Simulation summary

A substitutional cobalt impurity at the hafnium site in monoclinic HfO2 (P21/c, monoclinic) (total magnetic moment 5 μB for q = 0 and 4 μB for q = -1) was studied in HISS (remark: the same atoms are lower as another defect; the host also self-traps holes; such values missed their lab check), where its E_abs for hole photoemission to the valence band from q = 0 (vertical) equals 2.86 eV.

the homogeneous gas reaction SiH4 + O → SiH3 + OH (abstraction by O) was studied in ωB97M-V//ωB97X-D3(BJ) (remark: a structure keeps a stray imaginary mode), where its Eckart tunneling correction factor for the highest transition state at 100 °C equals 1.2, its Eckart tunneling correction factor for the highest transition state at 200 °C equals 1.1, its Eckart tunneling correction factor for the highest transition state at 300 °C equals 1.1 and its Eckart tunneling correction factor for the highest transition state at 400 °C equals 1.1.

Within GGA-PBEsol, Nb2CS MAX phase (relaxed using the r2SCAN functional) is found to have an average carrier speed at the Fermi level of 5.64 ×10⁵ m/s.

Within RPBE, a coherent epitaxial Pb layer on clean TaC(100) (remark: the same calculation in r2SCAN+rVV10 missed its lab check on wetting; a layer relaxed to another structure in this method) is found to have an incremental formation energy per atom of layer 2 vs. unstrained bulk metal of 0.19 eV.

Within r²SCAN-D4//PBE0-D3(BJ), the gas-phase reaction V(NtBu)Et3 → V(NtBu)HEt2 + C2H4 (remark: not checked against measurements) is found to have a molar enthalpy of reaction, Δ_rH_m, at 298 K of 134.1 kJ/mol.

Within PBE0-D3(BJ)//ωB97X-D3(BJ), the gas-phase addition of CH3OH to RuOF4 to form Ru(CH3O)(OH)F4 (remark: not checked against measurements; spin-contaminated) is found to have a Δ‡H at 298 K (singlet PES, referenced to separated reactants) of 105.0 kJ/mol.

a 6-atom W cluster on a free monolayer of MoS2, with one top S in 16 missing (unreacted with the surface) was studied in rev-vdW-DF2 (remark: the same calculation in r2SCAN+rVV10 missed its lab check; the flat form isn't level), where its energy of the heaped or upright form less the flat-lying form equals -1.41 eV.

The reaction OH* + BuSH → SBu* + H2O (BuSH = butanethiol) on (101) surface of α-cristobalite SiO2 with 4.9 single Si-OH groups per nm² (at a gas pressure of 10 Pa, in a 1.63 nm² simulation cell) was studied in transition-state theory on rev-vdW-DF2//r²SCAN+rVV10 (remark: this method missed its lab check on sticking probabilities), where its log10 of the site-normalized net reaction rate in s⁻¹ at 150 °C, with competing channels neglected equals -11.8, its log10 of the site-normalized net reaction rate in s⁻¹ at 250 °C, with competing channels neglected equals -9.9, its log10 of the site-normalized net reaction rate in s⁻¹ at 350 °C, with competing channels neglected equals -8.5 and its log10 of the site-normalized net reaction rate in s⁻¹ at 450 °C, with competing channels neglected equals -7.6.

An O atom (bonded to 2 In and 1 Zn; 3.39 Å from the defect) at interstitial H (charge +1; as a hydroxyl; nearest metals In at 2.6 Å, In at 2.7 Å, Zn at 2.7 Å, Zn at 2.8 Å and Zn at 3.0 Å) in amorphous In-Ga-Zn-O (In:Ga:Zn = 2:1:2) was studied in HSE06 on r²SCAN geometries (remark: such values missed their lab check; a learned potential made the glass), where its ¹⁷O QCC (C_Q) equals 4.87 MHz.

The adsorbed product of the step O-H* + InMe3 → O-InMe2* + CH4 on hydroxylated wurtzite ZnO(0001), with 5.6 bridging OH per nm² (coverage 0.92 per nm²) was studied in r²SCAN on r²SCAN+rVV10 geometries (remark: the slab has an unscreened polarization field; the product may have lower forms), where its E_vac(with adsorbate) − E_vac(without adsorbate) equals 1.02 eV.

Within r²SCAN+rVV10, the reaction [C2H3O2]* + MoO2Cl2 → Cl* + [C2H3O2]MoO2Cl at a full inhibitor layer of acetic acid (bound by AcOH + OH* → C2H3O2* + H2O; 3.4 per nm²), less one molecule per cell, on a-WO3 with 4.1 OH/nm² (W native oxide model) (in-plane cell area 1.46 nm²) (remark: not checked against measurements; from a constrained structure, not a true saddle; one patch of a glass that a learned potential made) is found to have an apparent barrier (transition state vs. separated reactants) of 1.19 eV and an activation barrier from the adsorbed state of 2.01 eV.

gaseous Ir(EtCp)(cod) (name: (1,5-cyclooctadiene)(ethylcyclopentadienyl)iridium) was studied in ωB97X-D3(BJ), where its ZPE equals 8.908 eV.

the reaction Ti(NH3)(Cp)* → Ti(Cp)* + NH3* on N/Ti-terminated TiN(100) was studied in RPBE//rev-vdW-DF2 (remark: the saddle has no imaginary mode on a rigid slab), where its activation barrier relative to the adsorbed reactant equals 0.24 eV.

bromine transfer from adsorbed SiBr2Cl2 to the Si-terminated (10-11) surface of hexagonal MoSi2 to form adsorbed SiBrCl2 was studied in harmonic transition-state theory on RPBE//rev-vdW-DF2 (remark: the surface itself rearranges), where its base-10 logarithm of the per-site reverse rate constant in s⁻¹ at 300 °C and unit coverages equals 0.5 and its log10 of the reactive uptake coefficient per gas-surface collision at T = 300 °C equals -15.1.

Within GGA-PBEsol, silicon at the Σ5 (001) twist grain boundary in face-centered cubic rhodium (solute concentration at the boundary of 1 atom/0.72 nm²) (remark: only its sign in r2SCAN was checked against measurements) is found to have a change in Griffith work of interfacial separation per solute atom (Rice-Wang, negative if embrittling), solute at the energetically preferred site on either fracture surface of -0.08 eV.

An In atom (with a share of the trapped electrons; neighbours O at 2.02, 2.21 and 2.32 Å; nearest metal Zn at 2.43 Å; 2.98 Å from the defect) at an O vacancy holding one H (charge -1; as H on metal; the missing O was bonded to 3 In and 1 Ga; nearest metals Ga at 1.9 Å, In at 2.6 Å, In at 2.7 Å, In at 3.1 Å and Ga at 3.2 Å) in low-density a-InGaZnO4 model with ρ = 5.53 g·cm⁻³ was studied in r²SCAN ΔSCF (remark: not checked against measurements; a learned potential made the glass; metals trap two of the electrons, and in HSE06 such forms are almost never as stable as charge +1; includes a lasting rearrangement of the glass; without the cell's charged background, about 0.2 eV higher per unit of positive charge), where its core-electron binding energy shift ΔCEBE of In 3d from the In mean in the defect-free film equals -0.30 eV.

Within r²SCAN+rVV10, a freestanding (001)-oriented Hf0.5Zr0.5O2 thin film 3 cation layers thick, cut from the ferroelectric orthorhombic Pca2_1 phase (P ∥ c, alternating Hf/Zr planes, unpassivated) (remark: the same calculation in HSE06 missed its lab check; it may have no barrier to the lower form; only metastable; the k-mesh can miss a band edge) is found to have an IP (bulk VBM, P⁺ surface) of 6.32 eV and an IE from the bulk valence band edge (P⁻ face) of 8.70 eV.

interfacial Al in the Rh(111)/Ti-TiN(111) coincidence interface (Ti-terminated TiN) (area per solute 1.00 nm², supercell with 16:13 surface cells, rotation angle 13.9°, in-plane strains in TiN of -0.4% and -0.4%) was studied in GGA-PBEsol (remark: the same calculation in r2SCAN missed its lab check; an idealized interface, with no sites tried inside the TiN; the conductor would break within itself first), where its Rice-Wang ΔW_sep per solute, solute retained on the cleaved Rh surface (< 0 embrittling) equals -0.36 eV.

Within transition-state theory on optB88-vdW//r²SCAN+rVV10, the reaction Mo(CO)6 → Mo(CO)5* + CO at a full inhibitor layer of butylamine (bound by BuNH2 + OH* → C4H10N* + H2O; 3.6 per nm²) on amorphous Al2O3 with 7.2×10¹⁴ OH/cm² (at a gas pressure of 10 Pa, in a 1.11 nm² simulation cell) (remark: not checked against measurements; an unconfirmed saddle; one patch of a glass that a learned potential made; the slab has a lower form; with estimated vibrations) is found to have an Arrhenius activation energy Ea with the adsorbed state as initial state, T = 250 °C of 1.25 eV, a log10 k_fwd (k_fwd in s⁻¹, adsorbed reactant) at 250 °C of -0.8, a decadic logarithm of the reverse reaction rate constant, k in s⁻¹, at 250 °C of 11.8 and a log10 of the reaction probability at 250 °C of -12.0.

Within HSE06 on r²SCAN+rVV10 geometries, 2H-MoS2 (P63/mmc) with 6.25% of the S atoms replaced by Br (2.3×10²¹ cm⁻³) (layered bulk, neutral dopants in a periodic supercell, undoped r2SCAN+rVV10 lattice parameters, without SOC) (remark: not checked against measurements) is found to have a ΔE_VBM (doped minus undoped, host cores aligned) of -0.041 eV, a band-unfolding weight of the VBM state of 96 %, a Br character of the VBM of 0.4 % and an exchange splitting of the valence band maximum (minority minus majority spin) of 0.104 eV.

Within r²SCAN, H_O (one H on an O site) in amorphous In-Ga-Zn oxide with In:Ga:Zn = 4:2:3 (mean across sites, EF at CBM, reservoirs ½O2 and ½H2) (remark: a learned potential made the glass; not checked against measurements) is found to have a formation energy of the defect in the +1 charge state of 3.00 eV.

Within PBE0-D3(BJ)//ωB97X-D3(BJ), the gas-phase ion-pair process e⁻ + GeF(OH)2 → GeF(OH)⁺ + OH⁻ + e⁻ (remark: not checked against measurements) is found to have a thermodynamic threshold energy at 0 K of 10.87 eV.

Within rev-vdW-DF2 on r²SCAN+rVV10 geometries, single Ni atom on a suspended 1T-PtSe2 monolayer containing a single Pt vacancy (remark: the same calculation in r2SCAN+rVV10 missed its lab check; a much deeper state that heals the lattice may be missing; a lower state that displaces an atom of the sheet isn't counted) is found to have a maximum binding energy over all sites, relative to the free atom (positive = bound) of 4.74 eV.

An O atom (bonded to 2 Si at 1.61 to 1.64 Å with an angle of 165°; 1.6 Å from the defect's centre; 0.3 Å into the amorphous SiO2 from the interface) at a Si dangling bond (backed by two Si and one O) (charge 0; spin moment 1 μB; 0.8 Å into the Si from the interface) in a stack of SiO2 on Si(001) under 1.5% biaxial tension was studied in HSE06 ΔSCF (remark: atoms' shifts narrowly missed their lab check; one small model of the interface; the mean of any spin-split line), where its O 1s core-electron binding energy shift (ΔCEBE), zeroed at the interior average of the amorphous SiO2 film without the defect equals -1.09 eV.

The etch step (*Si)2(*SiH)Si(OH) + HF(g) → (*Si)(*SiH)SiF(OH) + *SiH (HF breaking the Si-Si back bond) on H-terminated Si(100)-(2×1) (one H per dimer atom) (A_cell = 1.18 nm²) was studied in r²SCAN+rVV10 (remark: not checked against measurements), where its initial-state adsorption energy Ead (negative for binding) equals -0.55 eV and its ΔE (separated reactants → product) equals -0.80 eV.

Within DD-PBE0 + transition-state theory with r²SCAN prefactors, an O vacancy in amorphous In-Ga-Zn oxide (In:Ga:Zn = 3:1:2) (remark: a learned potential made the glass; not checked against measurements) is found to have a standard deviation over samples of Ea for defect diffusion, charge state +2, T from 100 to 400 °C of 0.24 eV.

Ti (P63/mmc, hexagonal) was studied in r²SCAN, where its cell parameter a equals 2.936 angstrom and its lattice parameter c equals 4.639 angstrom.

Within B2GP-PLYP-D3(BJ)//ωB97X-D3(BJ), gaseous RuCl3Br (name: bromotrichlororuthenium) (remark: a ground state's spin is unsure) is found to have an E(triplet) − E(singlet) of 0.32 eV and an E_elec(quintet) − E_elec(singlet) of 0.30 eV.

Within r²SCAN+rVV10, atomic Cl adsorbed on GaN(0001), with H on three in four of the top Ga atoms (coverage of 0.95 nm⁻²) (remark: a self-trapped state could be lower; the gap nearly closes, so it's sensitive to the cell and method; the slab has an unscreened polarization field; at best metastable, as a reacted form is lower in r2SCAN+rVV10) is found to have a net QTAIM charge of the adsorbate of -0.60 e, a vacuum level shift upon adsorption of 0.47 eV and a modulus of the adsorbate's Hirshfeld-projected spin magnetic moment of 0.02 μ_B.

ScNiB4 (Pbam) (r2SCAN structure, axes c < a < b) was studied in r²SCAN + Boltzmann transport with a constant mean free path (remark: not checked against measurements), where its transverse ordinary magnetoresistance Δρ/ρ0 (three-axis mean, B × mean free path = 100 T·nm) equals 2.6 %, its transverse ordinary magnetoresistance Δρ/ρ0 (three-axis mean, B × mean free path = 1000 T·nm) equals 63 %, its orbital Δρ∥/ρ0 averaged over three axes at Bℓ = 100 T·nm equals 1.5 % and its orbital Δρ∥/ρ0 averaged over three axes at Bℓ = 1000 T·nm equals 25 %.

The reaction Si-Si + NH3 → Si-NH2 + H-Si of one molecule with one Si-Si bond in SiOₓ glass (x = 1.5, simulated as Si44O66) (cleaving one typical 2.29 Å bond, attacked Si center with 2 O and 2 Si ligands, leaving Si with 1 O and 3 Si, angles to the bond at the leaving atom 101°, 104° and 110°) was studied in r²SCAN+rVV10 (remark: barely checked against measurements; the glass is a bond-switching model; other bonds change too; probably about 0.2 eV too low, to judge by coupled cluster on molecules), where its energy of the transition state with respect to the separated reactants (free molecule and glass) equals 2.64 eV and its reaction barrier measured from the molecule's most stable state beside the bond equals 3.29 eV.

Within optB88-vdW//PBE0-D3(BJ), the gas-phase reaction Al(EtCp)(CH3)2 → Al(cyclo[C(CH2CH2)CHCHCHCH])(CH3) + CH4 (remark: not checked against measurements) is found to have a 298 K enthalpy of reaction of 55.3 kJ/mol.